According to DFT (PBE), a two-dimensional crystal of platinum diselenide (+2.4% in-plane biaxial strain) has an energy relative to the unstrained cell of 12.85 meV/atom and a mean in-plane stress, positive in tension of 2.051 N/m.